r²SCAN predicts that MgGe2Se3 (Immm, orthorhombic) has an abs(CQ) for Ge of 12.2 MHz and a highest nuclear quadrupole resonance frequency of germanium of 2.03 MHz.

r²SCAN predicts that RbBO2 (R-3c, rhombohedral) has an abs(CQ) for B of 2.40 MHz and a highest nuclear quadrupole resonance frequency of boron of 1.31 MHz.

r²SCAN gives IrCuGa (P-6m2, hexagonal) an abs(CQ) for Ga of 30.7 MHz and a highest nuclear quadrupole resonance frequency of gallium of 15.3 MHz.

r²SCAN predicts that Sc2Ni2Si (C2/c, monoclinic) has an abs(CQ) for Ni of 16.8 MHz, a highest nuclear quadrupole resonance frequency of nickel of 8.41 MHz, a main component Vzz of the EFG tensor at Si of -1.66 ×10²¹ V/m² and an EFG asymmetry (Si) of 0.22.

r2SCAN+U predicts that ZnCr2O6 (C2/m, monoclinic) has an abs(CQ) for Cr of 29.9 MHz and a highest nuclear quadrupole resonance frequency of chromium of 15.8 MHz.

r²SCAN gives SrTiO3 (R-3, rhombohedral) an abs(CQ) for Ti of 0.783 MHz, a highest nuclear quadrupole resonance frequency of titanium of 0.168 MHz, a main component Vzz of the EFG tensor at O of -0.71 ×10²¹ V/m², an EFG asymmetry (O) of 0.60, an abs(CQ) for O of 0.439 MHz and a highest nuclear quadrupole resonance frequency of oxygen of 0.124 MHz.

r²SCAN gives BaNiS2 (Cmcm) an abs(CQ) for Ni of 57.9 MHz, a highest nuclear quadrupole resonance frequency of nickel of 29.2 MHz, a main component Vzz of the EFG tensor at S of -10.5 ×10²¹ V/m², an EFG asymmetry (S) of 0.18, an abs(CQ) for S of 17.6 MHz and a highest nuclear quadrupole resonance frequency of sulfur of 8.87 MHz.

r2SCAN+U+rVV10 gives MnPaCl6 (P-31m, trigonal) an abs(CQ) for Cl of 11.4 MHz and a highest nuclear quadrupole resonance frequency of chlorine of 6.15 MHz.

r2SCAN+U predicts that BiZnCoO5 (P21/c, monoclinic) has an abs(CQ) for Zn of 18.4 MHz, a highest nuclear quadrupole resonance frequency of zinc of 5.47 MHz, a main component Vzz of the EFG tensor at Co of 15.4 ×10²¹ V/m², an EFG asymmetry (Co) of 0.24, an abs(CQ) for Co of 156 MHz and a highest nuclear quadrupole resonance frequency of cobalt of 33.3 MHz.

r²SCAN predicts that ScRuSi2 (Pnma, orthorhombic) has an abs(CQ) for Ru of 44.8 MHz and a highest nuclear quadrupole resonance frequency of ruthenium of 13.4 MHz.

r²SCAN gives CsTh2(PO4)3 (C2/c, monoclinic) an abs(CQ) for Th of 1703 MHz and a highest nuclear quadrupole resonance frequency of thorium of 510 MHz.

r²SCAN gives Hf2Cu2Sn (Cmmm, orthorhombic) an abs(CQ) for Cu of 24.1 MHz, a highest nuclear quadrupole resonance frequency of copper of 13.1 MHz, a main component Vzz of the EFG tensor at Sn of 15.4 ×10²¹ V/m² and an EFG asymmetry (Sn) of 0.11.